O vacancy with added F near the interface of nitrided SiO2 on the polar faces of 4H-SiC, 0.9 Å into the amorphous SiO2 from interface 1, the Si face, (0001), of 4H-SiC against nitrided SiO2
functional: HSE06
remark: one site in one model; not checked against measurements
F binding energy at fixed charge state q = +1 (free-atom reference, positive = bound): 6.66 eV
F binding energy at fixed charge state q = 0 (free-atom reference, positive = bound): 4.35 eV
binding energy with respect to free atomic fluorine (positive when bound) for EF at the valence band edge of 4H-SiC: 6.20 eV
binding energy relative to an isolated F atom with the Fermi level at midgap of 4H-SiC (positive = bound): 5.12 eV
energy released on binding a free F atom with the Fermi level at the bottom of the 4H-SiC conduction band: 4.73 eV